Simulation summary

GGA-PBE gives the neutral lithium interstitial in Ag1 Sb1 Te2 in R-3m (28-site supercell, all Δμ = 0 relative to the elemental phases) a defect formation energy of -0.64 eV.

PBE+D3(BJ) gives a sheet of Sb4Se3Te3 in Pm (1 layer) an IP of 4.64 eV.

GGA-PBE predicts that a substitutional silver impurity at the germanium site in Ge1 O6 Si2 in C2 (1-in-4 replacement) has a net spin magnetic moment per cell of 1 μ_B and a largest single-site spin moment (m_max) of 0.171 μ_B.

DFT-LDA predicts that a free-standing 2D crystal of 4H-PbI₂ in P6₃mc (layer number N = 1) has an IP of 6.58 eV.

GGA-PBEsol gives O3 Tl1 V1 in R-3 an average high-frequency dielectric constant of 4.210.

LDA+SOC predicts that a (001)-oriented surface of β-SnTe (film 9.4 angstroms in thickness) (remark: doubtful: it includes the strain energy of another functional's geometry) has a surface energy γ of 0.34 J m⁻².

GGA-PBE gives the (11-20) surface of CoAl in R-3m (6.8 Å film) a nearest-neighbor distance averaged over all atoms of 2.434 Å, a distance between the top and bottom atomic planes of the slab of 5.542 Å and a minimum nearest-neighbour distance of 2.356 Å.

PET-OMat-S (machine-learned potential) gives Co2 Si2 Ti1 V1 in P2₁/m (remark: without LO-TO splitting) a top zone-centre optical mode of 440 cm⁻¹.

r²SCAN predicts that Zn substituting for Si in Ba3Al3SiGe2 in R32 (1 in 4) has a mean density of states in a window of roughly ±0.4 eV centred on EF of 0.464 states/eV per atom.

HSE gives a (100)-oriented surface of ordered AlP₀.₄As₀.₆ in I-4m2 (film 4.0 angstroms in thickness) an IP of 6.18 eV.

GGA-PBEsol gives KCo2SbAs in I4mm an a-axis length of 3.791 Å, a c-axis lattice parameter of 14.28 Å, a D_calc of 5.725 g/cm³, a nearest-neighbor distance averaged over all atoms of 2.523 Å and a minimum nearest-neighbour distance of 2.276 Å.

GGA-PBE gives Cd1 Pb1 Pt1 in F-43m a calculated bandgap energy of 0.00 eV.